Calculated properties

| compound | symmetry | system | method | E_surf [J m⁻²] |
|---|---|---|---|---|
| lithium gallium sulfide Li₅GaS₄ | P3₁21, no. 152 | (112̄1) facet | DFT (r2SCAN) | 0.4 |
| CGeMn₂(101̄0) slab | P6₃/mmc, no. 194 | - | DFT (r2SCAN) | 1.4 |
| Th₄Ir₇Cu intermetallic | R3̄m, no. 166 | (011̄8) facet | DFT (r2SCAN) | 1.9 |
| KNa2P | Fm-3m | (210) surface | DFT (r2SCAN) | 0.5 |